Calculated properties

Within PBEsol, Cr2NbTaHf2N6 (No. 5) is found to have a mixing energy relative to HfNbCrN3 and HfTaCrN3 in the C2/m structure of -2.383 meV per atom, a Poisson's ratio (Voigt–Reuss–Hill average) of 0.284, a longitudinal sound speed in the polycrystalline material of 6.512 km/s, a transverse elastic wave velocity in the polycrystal of 3.575 km/s and a Debye characteristic temperature from elastic data of 546.1 K.